Simulation summary

* bare Cu(111), surface Cu atom (bonded to 9 Cu, and to O of the adsorbate; level with the adsorbate-free surface's top heavy atom) beside reacted POCl3 (split into Cl2OP (on Cu) and Cl (on Cu)), coverage 1.14 per nm²: RPBE ΔSCF on r2SCAN+rVV10 geometries (remark: its lab check passed, but had no case like this; other products may be lower) Cu 2p3/2 binding energy (referenced to the Fermi level, calibrated to one measured line) 932.51 eV, Cu 2p3/2 chemical shift referenced to the substrate's own Cu 2p3/2 line -0.30 eV